Computed values

At the DFT-r2SCAN level, Tl2MnTi2S6 in C2/m shows a CBM effective mass of 1.20 mₑ.
According to DFT-r2SCAN, Na3Mg2OsO6 in C2/m has a CBM effective mass of 5.70 mₑ.
According to DFT-r2SCAN, trigonal AlGeO<sub>3</sub> in P-31m, #162 has a CBM effective mass of 0.45 mₑ.
According to r2SCAN+rVV10, monoclinic La<sub>4</sub>N<sub>2</sub>Se<sub>3</sub> in C2/c, #15 has a CBM effective mass of 1.10 mₑ.